Simulation summary

With RPBE, we obtain for the Σ19 (32-50) twin boundary in WC-type MoP (remark: not checked against measurements) a separation energy of 3.12 J m-2. With GGA-PBEsol, we obtain for fcc-Ir(111)/S/fcc-Ir(111) with an interfacial S areal density of 3.5 nm⁻² (order bottom → top, close-packed rows parallel, leads in twin relation) (remark: the same calculation in r2SCAN missed its lab check; an idealized interface; the parted faces rebuild) a work of separation for the easiest cleavage plane of 3.77 J m-2. Calculations on the Σ5 (210)[001] symmetric tilt grain boundary in diamond-cubic Si with r²SCAN (remark: not checked against measurements) yield a separation energy of 2.96 J m-2. With r²SCAN, we obtain for the Σ5 (001) twist grain boundary in fluorite NiSi2 (remark: not checked against measurements; a lower structure may exist) a separation energy of 2.41 J m-2. Calculations on the twin boundary with (321) boundary plane in MoSi2 (C11b structure) with GGA-PBEsol (remark: not checked against measurements) yield a separation energy of 3.56 J m-2. Calculations on the bcc W(110) / 3.5 C atoms per nm² / bcc W(110) junction (listed from the bottom up, close-packed rows parallel) with r²SCAN (remark: this method missed its lab check; an idealized interface) yield a work of separation for the easiest cleavage plane of 6.05 J m-2. With RPBE, we obtain for a contact between two (111) faces of Al3Sc in the L12 structure with 3.5 fluorine atoms per square nanometer in between (aligned leads with parallel close-packed rows, layers given bottom to top) (remark: the same calculation in r2SCAN missed its lab check; an idealized interface; the parted faces rebuild) a work of separation for the easiest cleavage plane of 1.37 J m-2. Calculations on the Σ15 (5-12)[11-2] symmetric tilt grain boundary in CsCl-type IrAl with GGA-PBEsol (remark: not checked against measurements) yield a separation energy of 3.76 J m-2.